Computed values

crystal, symmetry, functional, maximum ρλ over the transport axes [×10⁻¹⁶ Ω m²]
CdPt2Si, Pmmn, DFT (r2SCAN), 19.9